DFT results

Al on In's site near the interface of amorphous HfO2 on amorphous In3GaZn2O8, 3.3 Å into the amorphous In3GaZn2O8 from interface 1 | HSE06 hybrid DFT (remark: one site in one model; the glass itself may hold the carrier; includes a wider rearrangement of the stack; this method missed its lab check) | (+2/0) charge transition level above the VBM of amorphous In3GaZn2O8: 0.75 eV
an O vacancy with added H near the interface of amorphous Al2O3 on amorphous In3GaZn2O8, 0.4 Å into the amorphous Al2O3 from interface 2 | r2SCAN meta-GGA (remark: one site in one model; one charge is only metastable; the passivant doesn't stay bonded at the defect; a nearby site is lower; a lower state of another sort isn't counted; includes a wider rearrangement of the stack; its depth differs with its charge; the same calculation in HSE06 missed its lab check) | (+3/+2) charge transition level above the VBM of amorphous In3GaZn2O8: 2.16 eV | (+3/+1) charge transition level above the VBM of amorphous In3GaZn2O8: 1.33 eV